## CoNi2Pt in P4/mmm, No. 123, (212)-oriented surface
r2SCAN results
surface energy: 2.17 J/m2

## AsTeSe4 in C2/m
r2SCAN+rVV10 results
shear modulus: 15 GPa
Young's modulus: 39 GPa

## BaIn4Te7 in P4/mbm, No. 127
r2SCAN+rVV10 results
net moment: 0.00 μB/atom

## Nb2SiTe4 in P21/c, No. 14, temperature: 300
Boltzmann equation in r2SCAN+rVV10 results
mean lattice thermal conductivity at 300 K by the Boltzmann equation in r2SCAN: 12.49 W/(m K)
lattice thermal conductivity in its worst direction at 300 K by the Boltzmann equation in r2SCAN: 1.58 W/(m K)
ratio of the lattice thermal conductivity in r2SCAN with dispersion forces at 300 K in the best direction to that in the worst: 11.8
mean width of the phonons, as a share of their frequency, in r2SCAN with dispersion forces at 300 K: 0.7 %
share of the lattice thermal conductivity that is tunnelling between modes at 300 K by the Boltzmann equation in r2SCAN: 1.00 %

## ordered Mg0.875Zn0.125O in P4/mmm, No. 123
r2SCAN results
volume: 9.3 Å³/atom

## AgBi3O6 in P21/c, No. 14, (10-2)-oriented surface
r2SCAN results
remark: perhaps lowered by a distortion
surface energy: 0.56 J/m2

## dinickel trioxide in P2/m, No. 10, temperature: 300
r2SCAN+U results
share of the heat-carrying phonons' scattering that is by four-phonon collisions at 300 K by the Boltzmann equation in r2SCAN+U: 3.2 %
free path beyond which half of the heat is carried at 300 K by the Boltzmann equation in r2SCAN+U: 44.1 nm

## Zn8(NH2)8ClF7 in P1, No. 1
r2SCAN results
energy of formation: -0.99 eV/atom

## chromium diboride in P63/mmc, No. 194
r2SCAN results
density: 5.26 g/cm³
energy above competing phases: 11 meV/atom
cohesive energy: 5.63 eV/atom
states at Fermi level: 0.31 per eV per atom
experiment: CrB2 (P6/mmm): density = 5.22 g/cm³ (pycnometry)

## CaV2O4 in P-1
r2SCAN+U results
shear modulus: 61 GPa
Young's modulus: 159 GPa

## HgZn2Te3 in Cc, No. 9
HSE06 results
volume: 30.9 Å³/atom

## matlockite-type bismuthyl iodide, (001)-oriented surface
r2SCAN+rVV10 results
surface energy: 0.14 J/m2

## Ti2GaB2 in P-6m2, No. 187
PBEsol results
volume: 11.7 Å³/atom

## GaSiO2N in C2/m, No. 12
r2SCAN results
volume: 9.4 Å³/atom

## sodium auride in P63/mmc, No. 194
HSE06 results
calculated band gap: 0.00 eV

## Y3SbTe6 in C2/m, No. 12
r2SCAN+rVV10 results
energy of formation: -1.26 eV/atom